ωB97M-V//ωB97X-D3(BJ) gives gaseous Pt(CO)3 (name: tricarbonylplatinum) a C 2p character of the excess-electron orbital in the relaxed anion of 64 %, an O 2p character of the excess-electron orbital in the relaxed anion of 23 %, a weight of the relaxed anion's excess-electron orbital outside the span of the occupied free-atom shells of 13 % and an rms radius of the anion orbital holding the extra electron after geometry relaxation of 2.4 angstrom. optB88-vdW//rev-vdW-DF2 predicts that Mo(CH2CHCH2)3* on Mo(110) (remark: the same calculation in rev-vdW-DF2 missed its lab check) has a formation energy relative to Mo(s), CH4(g) and H2(g) of 5.76 eV. DD-RSH-CAM predicts that Re replacing Sc in ordered Sc0.125Al0.875N (#8) (ordered alloy) has a shortest Re–N separation, defect charge +4 of 1.80 angstrom, an off-center displacement of Re (charge state +4) of 0.03 angstrom, a shortest Re–N separation, defect charge +3 of 1.84 angstrom, an off-center displacement of Re (charge state +3) of 0.02 angstrom, a shortest Re–N separation, defect charge +2 of 1.90 angstrom and an off-center displacement of Re (charge state +2) of 0.04 angstrom. DFT (PBEsol) gives vacancy-compensated La-doped Pca2₁ Hf0.5Zr0.5O2, La on 6.25% of cation sites and vacancies on 1.56% of O sites (epitaxially strained to the (001) plane of the polar phase at +2% biaxial strain, in its own lowest-energy orientation, single Hf15Zr15La2O63 SQS) (remark: not checked against measurements) a relative energy (polar Pca2_1 film = 0) of -13.7 meV per formula unit. DFT (r2SCAN) predicts that H replacing N in c-BN (net charge +2 e) has a minimum hydrogen–boron separation r_min of 1.45 angstrom, a k_stretch(H–B) for the nearest B of -1.5 eV/Å², a d(H–B) for the 2nd–4th nearest B atoms of 1.91 angstrom and a radial force constant kr between H and each of the 2nd to 4th closest neighbouring B atoms of -3.1 eV/Å². DFT (r2SCAN) gives a Ta atom (bonded to 5 N at 1.98 to 2.40 Å and 1 O at 2.23 Å; 2.0 Å from the defect's centre; in the electrode's outer plane) at an O vacancy (2.0 Å into the amorphous HfO2 from the electrode's outer plane) in a stack of TaN(001)/a-HfO2/TaN(001) (+4.8 O/nm²) (remark: one small model of the interface; the stack has a lower, rebuilt form; includes a wider rearrangement of the stack; atoms move off their sites; a lower structure may be missing) a ground-state Bader charge of Ta of 2.02 e. optB88-vdW//rev-vdW-DF2 gives the reaction CH2C(CH)N* → CH2C(C)N* + H* on Si-terminated hexagonal MoSi2(10-11) (remark: the same calculation in rev-vdW-DF2 missed its lab check; the surface itself rearranges; the barrier may be far too high, as the path may not begin at the reactant's lowest pose) an activation energy from the adsorbed reactant of 0.97 eV. DFT (r2SCAN) gives an O atom (bonded to 1 In, 1 Ga and 1 Zn; 3.87 Å from the defect) at interstitial H (charge -1; as H on metal; nearest metals In at 1.7 Å, Ga at 2.9 Å, In at 2.9 Å, Ga at 3.4 Å and Ga at 3.5 Å) in a-InGaZnO4 at a low density of 5.53 g/cm³ (remark: not checked against measurements; a learned potential made the glass; usually not the lowest form at this charge; includes a lasting rearrangement of the glass; without the cell's charged background, about 0.2 eV higher per unit of positive charge; with the core hole its sign may differ) an initial-state ΔBE(O 1s) vs. the O mean in the defect-free film of -0.18 eV and an initial-state oxygen 1s core-electron binding energy minus that of the same atom without the defect of 0.22 eV. r²SCAN-D4/SMD//B3LYP-D4 with 12 explicit outer waters predicts that the equilibrium in water between reactants [TaO(OH)4(H2O)]⁻ + H2O2 and products [Ta(O2)(OH)4(H2O)]⁻ + H2O (ligand, in any protonation state: peroxide) (remark: not checked against measurements, and ωB97M-V/SMD's mean absolute error on binding constants is 1.8 log units) has a decadic logarithm of Keq at 25 °C of 7.4. r²SCAN-D4//ωB97X-D3(BJ) gives the gas-phase bond fission of FeF2(CO) yielding FeF(CO) + F (remark: not checked against measurements) a bond dissociation energy D_0 of 4.51 eV. PBE0-D3(BJ)//ωB97X-D3(BJ) gives the reaction Ru(C2H4)(CO)3(g) + e⁻ → Ru(CO)3⁻(g) + C2H4⁺(g) + e⁻ (remark: not checked against measurements) a thermochemical threshold Eth(0 K) of 9.96 eV. ωB97M-V//ωB97X-D3(BJ) predicts that the silylation channel of the gas-phase ZnCl2 + SiH2Cl2 reaction leading to Zn(SiHCl2)Cl + HCl (remark: not checked against measurements) has an enthalpy change of the reaction at 298 K of 92.2 kJ/mol, a reaction free energy ΔG at 100 °C and 1 bar of 90.5 kJ/mol, a reaction free energy ΔG at 200 °C and 1 bar of 90.4 kJ/mol, a reaction free energy ΔG at 300 °C and 1 bar of 90.3 kJ/mol and a reaction free energy ΔG at 400 °C and 1 bar of 90.2 kJ/mol.